First-principles data

compound	space group	case	method	remark	ΔEf [eV atom⁻¹]
LaYO3	P3m1, No. 156	-	DFT-PBEsol	doubtful: it includes the strain energy of another functional's geometry	-3.62
TiPtGe2	Pmn2_1, No. 31	-	optB88-vdW	-	-0.44
Li4BaNaSi2	P2_1/m, No. 11	SL with (m, n) = (2, 2)	PET-MAD-S 1.6 (machine-learned potential)	doubtful: it relaxed to a cell whose proportions differ from the given one's by over 8%	-0.20
AlVO4	P6_3mc, No. 186	-	AM05	doubtful: it includes the strain energy of another functional's geometry	-2.59
AuAgIn2	Pmma, No. 51	-	DFT-PBE	doubtful: it includes the strain energy of another functional's geometry	-0.10
WSSe	-	two-dimensional structure	LDA+SOC	doubtful: it includes the strain energy of another functional's geometry	-0.73
TaAs2	C2/m, No. 12	-	DFT-r2SCAN	doubtful: it includes the strain energy of another functional's geometry	-0.54
PdNiTe4	P2/m	-	DFT-r2SCAN	doubtful: it includes the strain energy of another functional's geometry	-0.27
Nb2S3Te	P3m1, No. 156	-	DFT-r2SCAN	doubtful: it includes the strain energy of another functional's geometry	-1.01
Cu4O2SeS	P2, No. 3	SL with (m, n) = (1, 1)	DFT-PBEsol	-	-0.32
CuTaO3	R-3c	-	MACE-MPA-0 (machine-learned potential)	-	-2.14
LaCuSn	P6_3/mmc, No. 194	-	DFT-r2SCAN	doubtful: it includes the strain energy of another functional's geometry	-0.66
Cd2TeSe	P3m1, No. 156	-	DFT-PBEsol	-	-0.45
Na2TaNbO6	Pmm2	2 + 2 superlattice	DFT-PBEsol	-	-2.61
PdNiSe4	P2/m	-	DFT-PBEsol	-	-0.32
Ge2TeS3	C2, No. 5	-	DFT (LDA)	doubtful: it includes the strain energy of another functional's geometry	-0.25
Ga2SeS	-	two-dimensional structure	PBE+D3(BJ)	-	-0.59
Cu3TeSe	Pmm2, No. 25	SL with (m, n) = (3, 3)	PET-OMat-S (machine-learned potential)	-	-0.07
VTe2	-	two-dimensional structure	DFT (LDA)	doubtful: it includes the strain energy of another functional's geometry	-0.22
WS2	-	two-dimensional structure	PET-MAD-S 1.6 (machine-learned potential)	doubtful: it includes the strain energy of another functional's geometry	-0.92
In2GaAsPSb	Pm, No. 6	SL with (m, n) = (1, 1)	PET-OMat-S (machine-learned potential)	-	-0.15
Al3Au	I4/mmm	-	DFT-PBE	doubtful: it includes the strain energy of another functional's geometry	-0.12
MoSSe	-	two-dimensional structure	rev-vdW-DF2	-	-0.78
Co2Pd2BiSbAs2	Pmm2, No. 25	SL with (m, n) = (1, 1)	DFT-PBEsol	-	-0.20
LuSbPNF2	Pmm2	1 + 1 superlattice	DFT-PBEsol	doubtful: it includes the strain energy of another functional's geometry	-1.64
TaS2	-	two-dimensional structure	DFT (LDA)	-	-1.23
Li2AgSb	F-43m, No. 216	-	revTPSS	doubtful: it includes the strain energy of another functional's geometry	-0.45
Be2YNbGe2	P-3m1, No. 164	-	DFT-PBE	-	-0.48
InGaAlAs3	Pm	1 + 1 superlattice	LAK	doubtful: it includes the strain energy of another functional's geometry	-0.47
InGaSSe	-	two-dimensional structure	PBE+rVV10L	doubtful: it includes the strain energy of another functional's geometry	-0.50
KTlPb2I6	C2/m, No. 12	SL with (m, n) = (2, 2)	MACE-MPA-0 (machine-learned potential)	-	-0.98
ZrTiGe2	Amm2, No. 38	-	rev-vdW-DF2	-	-0.53